Calculated properties

beta-magnesium pyrovanadate, biaxial ε<sub>∥</sub> = -1.5%, (001) plane by HSE06 (remark: doubtful) => CBM effective mass 3.89 m_0
Ag<sub>2</sub>TiBr<sub>6</sub> [No. 148] by SCAN+rVV10 (remark: doubtful) => CBM effective mass 1.56 m_0
BaHfSb<sub>2</sub>O<sub>8</sub> [No. 164] by SCAN => CBM effective mass 0.43 m_0
Zn<sub>2</sub>Si<sub>2</sub>SbPAs<sub>2</sub> [No. 5] by EV93 => CBM effective mass 0.20 m_0
C<sub>10</sub>H<sub>14</sub>O<sub>4</sub>Pt [No. 2], biaxial ε<sub>∥</sub> = -0.8%, (001) plane by rVV10 => CBM effective mass 2.62 m_0
B<sub>7</sub>NP<sub>6</sub> [No. 119], biaxial ε<sub>∥</sub> = +1.5%, (001) plane by GFN1-xTB (tight binding) => CBM effective mass 0.44 m_0
MgTiSi<sub>2</sub>O<sub>7</sub> [No. 5] by PBEsol (remark: doubtful) => CBM effective mass 4.71 m_0
cubic potassium niobate by r2SCAN (remark: doubtful) => CBM effective mass 0.42 m_0
KSb [No. 14] by PBEsol => CBM effective mass 0.39 m_0
COS [R3m], -1% biaxial strain in the (10-10) plane by HSE06+D3 (remark: doubtful) => CBM effective mass 1.42 m_0
In<sub>3</sub>Al<sub>2</sub>P<sub>3</sub>Sb<sub>2</sub> [No. 44] by TM => CBM effective mass 0.13 m_0
RbNaBa<sub>2</sub>P<sub>2</sub> [No. 115] by r2SCAN => CBM effective mass 0.29 m_0